LAK predicts that monoclinic Bi$_2$Li$_2$SrBaTe$_6$ [Pm] (remark: doubtful: it includes the strain energy of another functional's geometry) has a ΔE$_{mix}$ vs. P21/m BaLiBiTe$_3$ and P21/m SrLiBiTe$_3$ of 2.983 meV/atom.